{"formula": "amorphous HfO2 with 6.7 F per nm²", "case": "reaction [C6H6N]H* + Ru(EtCp)2 → [C6H6N]Ru(EtCp)* + EtCpH (Ru(EtCp)2 = bis(ethylcyclopentadienyl)ruthenium) at a full inhibitor layer of aniline (bound by aniline → aniline*; 3.3 per nm²), less one molecule per cell,, 1.19 nm² cell", "xc": "optB88-vdW//r2SCAN+rVV10", "remark": "not checked against measurements; an unconfirmed saddle; one patch of a glass that a learned potential made; other bonds change too; the slab has a lower form", "E_TS relative to the separated reactants [eV]": 1.67, "E_TS − E_IS, with the adsorbed state as initial state (IS) [eV]": 3.03}
{"formula": "bare TiN(100)", "case": "Co(CO)3(NO) adsorbed on a full inhibitor layer of butanethiol (bound by BuSH → C4H9S* + ½ H2; 5.6 per nm²), 1.78 nm² cell", "xc": "r2SCAN+rVV10", "remark": "its electronic state is in doubt; the reference layer relaxed to a lower form", "d_min(C_molecule–H_inhibitor) [Å]": 2.74, "Δz of the precursor's Co from the undisturbed layer's top heavy atom, positive above it [Å]": 3.8, "adsorbate net charge from Bader analysis [e]": -0.01}
{"formula": "clean tungsten (110) surface", "case": "WF6 adsorbed on a full inhibitor layer of butanethiol (bound by BuSH → C4H9S* + ½ H2; 6.1 per nm²), less one molecule per cell,, 1.48 nm² cell", "xc": "r2SCAN+rVV10", "remark": "not checked against measurements; the inhibitors move aside, over an unknown barrier; the reference layer relaxed to a lower form", "molecular adsorption energy (negative if bound) [eV]": -1.97}
{"formula": "bare Ru(0001)", "case": "reaction [C2H3O2]* + HfCp2Me2 → Me* + [C2H3O2]Hf(C5H5)2Me* (HfCp2Me2 = bis(cyclopentadienyl)dimethylhafnium) at a full inhibitor layer of acetic acid (bound by AcOH → C2H3O2* + ½ H2; 7.6 per nm²), less one molecule per cell,, 1.57 nm² cell", "xc": "optB88-vdW//r2SCAN+rVV10", "remark": "not checked against measurements; an unconfirmed saddle", "E_TS relative to the separated reactants [eV]": 1.47, "E_TS − E_IS, with the adsorbed state as initial state (IS) [eV]": 2.11}
{"formula": "bare Cu(111)", "case": "H2O adsorbed on a full inhibitor layer of 1-hexyne (bound by BuCCH → C6H9* + ½ H2; 6.1 per nm²), 1.48 nm² cell", "xc": "optB88-vdW//r2SCAN+rVV10", "remark": "r2SCAN+rVV10 missed its lab check on layers' densities and losses; includes a rearrangement of the surface", "molecular adsorption energy (negative if bound) [eV]": -0.11}